Computed values

Within RPBE on r2SCAN geometries, the recoil ejection of HfF from the surface of non-crystalline HfO2 bearing 6.7 OH nm⁻², then with F in place of OH at 5.0 nm⁻² (outward normal recoil of the whole HfF group, 3 Hf-O and 2 Hf-F bonds to the surface, Hf 1.91 Å below the highest atom, 1.19 nm² cell at 0 K) (remark: not checked against measurements; a learned potential made the glass) is found to have a ΔE for removal of neutral HfF to infinity (all atoms frozen) of 18.09 eV.
The etch step (*Ge)(*GeH)GeF2 → the surface without it + GeF2(g) (GeF2 leaving; once the site has reacted with 1 HF) on (110) surface of germanium with every outermost atom terminated by a single hydrogen atom (in-plane cell area of 1.36 nm²) was studied in RPBE//r2SCAN+rVV10 (remark: r2SCAN+rVV10 missed its lab check on desorption), where its rxn energy (to sep. products) equals -0.11 eV and its E_des of the gaseous product equals -0.22 eV.
yttrium-doped c-SrTiO3 (Pm-3m) (Y on 12.5% of Sr sites, 2.1×10²¹ Y atoms per cm³) (neutral dopants in a periodic supercell, undoped r2SCAN lattice parameters, without SOC) was studied in LAK on r2SCAN geometries (remark: not checked against measurements; forms that distort the whole host were lower), where its height of the Fermi level above the conduction band bottom in the undoped crystal with the same free-electron density and a uniform neutralising background equals 0.221 eV.
gaseous Al(NEtMe)2 (name: bis(ethylmethylamido)aluminium) was studied in binary-encounter-Bethe (BEB) theory on G0W0 levels//ωB97X-D3(BJ) (remark: not checked against measurements), where its E(σ_max) for electron-impact ionization equals 70 eV.
the reaction AlCpCl2* → AlCl2* + (Cp)* on Al-terminated NiAl(100) was studied in rev-vdW-DF2 (remark: this method missed its lab check; an adsorbate's ring lies on the surface, and has nearly left its metal), where its activation energy from the adsorbed reactant equals 0.08 eV.
Within r2SCAN, Ca diffusion via vacancies in iridium oxide (IrO2) [P42/mnm, tetragonal] (occupying the Ir lattice site, associated with a missing Ir atom) (remark: not checked against measurements; a structure wasn't relaxed in its final electronic state) is found to have an impurity–vacancy binding energy (positive if attractive) of 0.19 eV.
Within HSE06 on r2SCAN geometries, an O atom (bonded to 2 Ga at 1.76 to 1.78 Å) in amorphous Ga2O3 (non-defective cell, melt-quench realization 5) (remark: such values missed their lab check; a learned potential made the glass) is found to have a ¹⁷O C_Q of -6.49 MHz.
a •In≡P2O dangling bond with an added F, near the HfO2/InP(001) interface with In termination (interface 2: InP(001)/HfO2, lower InP face, cation termination, 1.0 Å into InP) was studied in r2SCAN (remark: one site in one model; one charge is only metastable; a lower structure may be missing; the passivant also bonds to other atoms; the passivant doesn't stay bonded at the defect; the defect moves or rebonds away from this site; its depth differs with its charge; the same calculation in HSE06 missed its lab check), where its Et − Ev (+2/+1), InP equals 1.40 eV.
An O atom (bonded to 3 In; 3.28 Å from the defect) at interstitial H (charge +1; as a hydroxyl; nearest metals In at 2.6 Å, In at 2.7 Å, In at 2.7 Å, In at 2.9 Å and In at 2.9 Å) in amorphous In2O3 was studied in LAK on r2SCAN geometries (remark: such values missed their lab check; a learned potential made the glass), where its ¹⁷O C_Q equals 2.09 MHz.
A Ga atom (bonded to 3 O; to 4 O without the defect; 1.84 Å from the defect) at an O vacancy (charge 0; the missing O was bonded to 2 Ga and 1 Zn; nearest metals Zn at 1.5 Å, Ga at 1.6 Å, Ga at 1.8 Å, Ga at 3.1 Å and Ga at 3.3 Å) in amorphous Ga-Zn mixed oxide with a molar Ga-to-Zn ratio of 2:1 was studied in HSE06 on r2SCAN geometries (remark: such values missed their lab check; a learned potential made the glass), where its ⁷¹Ga QCC (C_Q) equals 22.5 MHz.
An In atom (neighbours O at 2.08, 2.12, 2.16, 2.19 and 2.23 Å; nearest metal In at 3.23 Å; 3.54 Å from the defect) at an O vacancy (charge +2; the missing O was bonded to 3 In and 1 Ga; nearest metals In at 2.0 Å, In at 2.1 Å, Ga at 2.3 Å, In at 2.5 Å and Ga at 3.3 Å) in amorphous In-Ga mixed oxide with a molar In-to-Ga ratio of 1:1 was studied in r2SCAN (remark: such values missed their lab check, which had only other elements; a learned potential made the glass), where its ¹¹⁵In quadrupole coupling C_Q (eQV_zz/h) equals 123 MHz and its quadrupolar asymmetry equals 0.71.
Within CCSD(T)//ωB97X-D3(BJ), the reaction HfCl4(OH2)(g) + e⁻ → HfCl4⁻(g) + H2O(g) (remark: not checked against measurements) is found to have an Eth (thermochemical, 0 K) of -0.51 eV.
Within harmonic transition-state theory on r2SCAN+rVV10//rev-vdW-DF2, the reaction CH* → C* + H* on Al-terminated γ-TiAl(110) precovered with 15.3 Al per nm² (A = 1.37 nm²) (remark: the same calculation in rev-vdW-DF2 missed its lab check on clean surfaces' barriers; the slab's lower magnetic state isn't used) is found to have a log10 of the forward rate coefficient in s⁻¹ at 200 °C of -2.3, a log10 of the forward rate coefficient in s⁻¹ at 300 °C of 0.4, a log10 of the forward rate coefficient in s⁻¹ at 400 °C of 2.4 and a lg(k_rev/s⁻¹) at 300 °C, site-normalised, unit coverages of -3.4.
gaseous P(OH)(OiPr)2 (name: hydroxydiisopropoxyphosphine) was studied in B2GP-PLYP-D3(BJ)//ωB97X-D3(BJ) (remark: not checked against measurements), where its ionization energy without geometry relaxation equals 9.03 eV, its AIE equals 7.81 eV, its adiabatic electron affinity EA_ad (anion fragments into a weakly bound complex) equals 0.11 eV and its anion VDE (anion is a weakly bound complex of fragments) equals 1.34 eV.
The Ag_i defect in Zn4SeS3 [P-43m, cubic] (ordered alloy, chemical potentials referenced to the elemental phases) was studied in rev-vdW-DF2 with HSE06 band edges (remark: a lower state may be missing; not checked against measurements), where its formation energy with the Fermi level at midgap equals 2.02 eV and its most stable charge state with the Fermi level at midgap equals 1 e.
A Ga atom (bonded to 4 O; 3.27 Å from the defect) at an O vacancy with one H 4.4 Å away (charge +1; as H on metal; the missing O was bonded to 2 Ga and 1 Zn; the metals nearest to the vacant site are Ga at 1.8 Å, Ga at 2.0 Å, Zn at 2.7 Å, Zn at 2.9 Å and Zn at 3.2 Å) in InGaZnO4 quenched into the amorphous state at 3 K ps⁻¹ was studied in r2SCAN (remark: not checked against measurements; a learned potential made the glass; without the cell's charged background, about 0.2 eV higher per unit of positive charge; with the core hole its sign may differ), where its Ga 1s binding energy shift without final-state effects, relative to the Ga average in the defect-free film equals 0.05 eV and its initial-state chemical shift of the Ga 1s XPS binding energy from the same atom's defect-free value equals 0.04 eV.